{"compound": "Mn2Sb2O7", "space_group": "Fd-3m", "system": "neutral Sb-on-Mn antisite, 44-atom cell", "method": "DFT (r2SCAN)", "remark": "not the ground state", "near-Fermi-level density of states (DOS, window half-width ≈ 0.4 eV) [states/eV per atom]": 0.050, "spin polarization near the Fermi level [%]": -3.87, "M_tot per cell [Bohr magnetons]": 34.97, "max. atomic spin moment m_s [Bohr magnetons]": 4.608}
{"compound": "tetragonal Ti3B2", "space_group": "P4/mbm", "system": "neutral V_Ti center (12-fold site), 30-atom cell", "method": "AM05", "near-Fermi-level density of states (DOS, window half-width ≈ 0.4 eV) [states/eV per atom]": 0.874}
{"compound": "hexagonal Hf2Zr7", "space_group": "P-62m", "system": "Ta_Zr center (11-fold site), 1 in 21", "method": "DFT (r2SCAN)", "near-Fermi-level density of states (DOS, window half-width ≈ 0.4 eV) [states/eV per atom]": 1.071}
{"compound": "Ca3Au9Sn2", "space_group": "C2/m", "system": "Sc substituting for Ca (18-fold site), 1 in 6", "method": "DFT-PBEsol", "near-Fermi-level density of states (DOS, window half-width ≈ 0.4 eV) [states/eV per atom]": 0.397}
{"compound": "orthorhombic YMnSi", "space_group": "Pnma", "method": "WC", "near-Fermi-level density of states (DOS, window half-width ≈ 0.4 eV) [states/eV per atom]": 0.812, "max. atomic spin moment m_s [Bohr magnetons]": 3.100}
{"compound": "rhombohedral FeCo3PtNi3", "space_group": "R-3m", "system": "neutral Co_Pt center, 32-atom cell", "method": "DFT (r2SCAN)", "near-Fermi-level density of states (DOS, window half-width ≈ 0.4 eV) [states/eV per atom]": 0.854, "spin polarization near the Fermi level [%]": -69.77, "M_tot per cell [Bohr magnetons]": 45.38, "max. atomic spin moment m_s [Bohr magnetons]": 3.097}
{"compound": "monoclinic MgY3Ni8", "space_group": "Cm", "system": "neutral V_Y center (next to 3 Mg, 12 Ni and 1 Y), 36-atom cell", "method": "BEEF-vdW", "near-Fermi-level density of states (DOS, window half-width ≈ 0.4 eV) [states/eV per atom]": 0.881}
{"compound": "tetragonal Fe7Ir", "space_group": "I4/mmm", "method": "DFT (r2SCAN)", "near-Fermi-level density of states (DOS, window half-width ≈ 0.4 eV) [states/eV per atom]": 0.645, "spin polarization near the Fermi level [%]": -47.91, "max. atomic spin moment m_s [Bohr magnetons]": 2.935}